- GaSb (F-43m) with Si replacing 1.56% of the Ga atoms (2.7×10²⁰ cm⁻³), ordered doping with neutral centers, lattice parameters constrained to undoped r2SCAN+rVV10 values, excluding spin-orbit coupling: TASK on r2SCAN geometries (remark: the same calculation in HSE06 missed its lab check; the sampled k-points may miss some valleys) Fermi level position above the VBM 1.303 eV, optical band gap widening 0.431 eV, optical effective mass of electrons m*_opt 0.164 m₀, bare plasma energy 1.52 eV
- Al_Cd-doped wurtzite CdSe (P63mc, 2.78% of Cd sites, 4.9×10²⁰ cm⁻³), ordered doping with neutral centers, lattice parameters constrained to undoped r2SCAN+rVV10 values, excluding spin-orbit coupling: r²SCAN (remark: the same calculation in HSE06 missed its lab check) Fermi level position above the VBM 2.183 eV, optical band gap widening 1.207 eV, optical effective mass of electrons m*_opt 0.335 m₀, bare plasma energy 1.42 eV
- InGaZnO4 (R3m) with Sn on 6.25% of the Zn sites (7.7×10²⁰ cm⁻³), crystal with Ga and Zn in separate layers, periodic array of neutral dopants, at the undoped r2SCAN lattice, no spin-orbit coupling: r²SCAN (remark: the same calculation in HSE06 missed its lab check; the Fermi level is uncertain) Fermi level position above the VBM 3.047 eV, optical band gap widening 1.325 eV
- AlAs (F-43m) with Se replacing 3.12% of the As atoms (6.8×10²⁰ cm⁻³), regularly spaced neutral dopants, constrained to the pristine r2SCAN cell, no SO coupling: HSE06 on r2SCAN geometries (remark: this method missed its lab check) Fermi level position above the VBM 2.408 eV, optical effective mass of electrons m*_opt 0.394 m₀, bare plasma energy 1.55 eV
- GaSb (F-43m) with Si replacing 3.12% of the Ga atoms (5.5×10²⁰ cm⁻³), ordered doping with neutral centers, lattice parameters constrained to undoped r2SCAN+rVV10 values, excluding spin-orbit coupling: TASK on r2SCAN geometries (remark: the same calculation in HSE06 missed its lab check; the sampled k-points may miss some valleys) Fermi level position above the VBM 1.368 eV, optical band gap widening 0.537 eV, optical effective mass of electrons m*_opt 0.179 m₀, bare plasma energy 2.06 eV
- ZnO:Bi (P6₃mc) with [Bi] = 5.9×10²⁰ cm⁻³ (1.39% of Zn sites), regularly spaced neutral dopants, constrained to the pristine r2SCAN cell, no SO coupling: TASK on r2SCAN geometries (remark: the same calculation in HSE06 missed its lab check) Fermi level position above the VBM 2.886 eV, optical band gap widening 0.912 eV, optical effective mass of electrons m*_opt 0.424 m₀, bare plasma energy 1.38 eV
- Zr-doped α-Ga2O3 (R-3c) with 6.25% of the Ga sites substituted (2.6×10²¹ cm⁻³), regularly spaced neutral dopants, constrained to the pristine r2SCAN cell, no SO coupling: TASK on r2SCAN geometries (remark: the same calculation in HSE06 missed its lab check; the band is ill-defined, so it's taken as rigid; the Fermi level is uncertain; dopant states pin the Fermi level, so the carrier count is an estimate) Fermi level position above the VBM 6.384 eV
- cubic SrTiO3 (Pm-3m) with a 12.5% W fraction on the Ti sublattice (2.1×10²¹ cm⁻³), regularly spaced neutral dopants, constrained to the pristine r2SCAN cell, no SO coupling: r²SCAN (remark: the same calculation in HSE06 missed its lab check; the Fermi level is uncertain) Fermi level position above the VBM 2.804 eV